| Crystal | Symmetry | System | Functional | Lattice constant a [Å] | Lattice constant b [Å] | Lattice constant c [Å] | Mean distance from the doped site to its 4 nearest neighbours [Å] | Change in volume per atom [%] |
|---|---|---|---|---|---|---|---|---|
| SiGe | P1, #1 | point defect In<sub>Si</sub> (site 5 of 5), 1 out of 15 | DFT (r2SCAN) | 3.940 | 5.579 | 10.45 | 2.567 | 1.895 |